HSE06+D3(BJ) run on interstitially incorporated H close to where an amorphous HfO2 film meets a single layer of WS2, 6.0 Å from interface 1 in a-HfO2, bonded to 1 O for q = +1 and to 2 Hf for q = -1 (remark: one site in one model) finished: net magnetic moment (spin only) in charge state 0 = 1 μB, shortest interatomic distance from the H atom to a bonded neighbour, Hf, charge state 0 = 2.319 angstrom, atomic charge of H in the intrinsic atomic orbital basis, charge state 0 = 0.02 e, max. Hirshfeld spin per atom (H, q = 0) = 0.42 μB
LAK on r2SCAN geometries run on Zn2SnO4 (P4122) with F on 6.25% of the O sites (3.1×10²¹ cm⁻³), periodic array of neutral dopants, site beside 3 Zn and 1 Sn, at the undoped r2SCAN lattice, site symmetry 1, no spin-orbit coupling (remark: the same calculation in HSE06 missed its lab check; another form is close in energy, and other methods may prefer it) finished: optical bandgap increase with EF raised rigidly in the undoped host bands to give the same electron count = 1.902 eV, optical mass m_opt of the unperturbed host bands filled to the same electron concentration = 0.575 m0, bare plasma energy for the same number of electrons in the rigid bands of the undoped host = 2.72 eV
rev-vdW-DF2 run on adsorbed Co monomer on TiN(111) with a full NH overlayer that continues the N sublattice (remark: the same calculation in r2SCAN+rVV10 missed its lab check on barriers; the adatom is metastable, as it's lower once it enters or rearranges the surface; it may sink or react before it hops; it has partly or wholly broken a bond of the surface; an idealized termination) finished: lowest hopping diffusion barrier = 0.627 eV
HISS run on HfO4Si (space group I4_1/amd), point defect Sn_Hf, total magnetic moment 0 μB for q = 0 and 1 μB for q = -1 (remark: one charge is never the lowest (negative U); such barriers missed their lab check, and real ones can be far lower) finished: classical barrier for electron capture at charge state 0 (configuration-coordinate diagram) = 0.07 eV, Marcus-theory energy barrier to electron capture, initial charge 0 = 0.07 eV